Simulation summary

Formula	Space group	Case	Method	Formation energy from the elements [eV/atom]	experimental value
AgHgF<sub>8</sub>	P-1	-	GGA-PBE	-0.9	-
LiLaS<sub>2</sub>	P3m1	-	r2SCAN+rVV10	-2.1	-
CsScCl3	P63/mmc	-	r2SCAN meta-GGA	-2.3	-
In<sub>2</sub>TiBr<sub>6</sub>	Fm-3m	-	HSEsol	-1.1	-
gamma-Fe2SiO4	Fd-3m	-	PBE+U	-2.2	formation enthalpy -350 kcal/mol (spinel, 298 K)
B4H4S6	P1	-	r2SCAN meta-GGA	-0.3	-
Si	P6<sub>1</sub>22	-	r2SCAN meta-GGA	0.1	-
W<sub>4</sub>Os<sub>3</sub>B<sub>3</sub>	P6<sub>3</sub>mc	nonmagnetic calculation	r2SCAN meta-GGA	-0.1	-
T′-Nd<sub>2</sub>CuO<sub>4</sub>	I4/mmm	-	GGA-PBE	-2.5	-
Sc2FeOs3	P63/mmc	-	r2SCAN meta-GGA	-0.4	-
Ag<sub>2</sub>FeO<sub>3</sub>	C2	-	r2SCAN meta-GGA	-0.8	-
Hg3Te2Br2	I213	-	HSE06+D3	-0.4	-
Cs<sub>3</sub>AcI<sub>6</sub>	P2<sub>1</sub>/c	-	GGA-PBE	-1.6	-
CaY<sub>2</sub>I<sub>6</sub>	C2/m	-	r2SCAN meta-GGA	-1.6	-
K<sub>2</sub>PbGeO<sub>4</sub>	R3m	-	r2SCAN meta-GGA	-1.7	-
Sc<sub>2</sub>S<sub>3</sub>	Pbcn	-	r2SCAN+rVV10	-2.1	Sc2S3 (Fddd): formation enthalpy -2.4284 eV/atom (298 K)
FeNi<sub>4</sub>P	C2/m	-	r2SCAN meta-GGA	-0.2	-
InPBr	P-3m1	-	r2SCAN+rVV10	-0.5	-
Cs<sub>3</sub>MnO<sub>3</sub>	P-1	-	r2SCAN meta-GGA	-1.7	-
ZnTiTa2O8	P2	-	r2SCANh	-2.9	-
VICl<sub>2</sub>	P-1	-	r2SCAN+U	-1.2	-
LiMnF<sub>5</sub>	I-4	-	r2SCAN+U	-2.7	-
Th<sub>5</sub>OsAs<sub>4</sub>	P4/nmm	-	r2SCAN meta-GGA	-1.3	-
AlVO<sub>4</sub>	P-1	nonmagnetic calculation	r2SCAN meta-GGA	-2.8	-
BaCuSF	P4/nmm	-	r2SCAN meta-GGA	-2.3	-
CsCrTe<sub>2</sub>	R-3m	-	r2SCAN+rVV10	-0.8	-
KMgP	P63/mmc	no spin	r2SCAN meta-GGA	-0.7	-
RbNaO	P4/nmm	-	GGA-PBE	-1.0	-
CsAuO<sub>2</sub>	Cmcm	-	r2SCAN meta-GGA	-0.9	-
ordered Ba<sub>1.5</sub>Sr<sub>0.5</sub>NbMoO<sub>6</sub>	I-42d	-	r2SCAN meta-GGA	-2.9	-
EuCO<sub>3</sub>	Pmmn	-	r2SCAN+rVV10	-2.4	-
Rb	Fddd	-	r2SCAN meta-GGA	0.1	-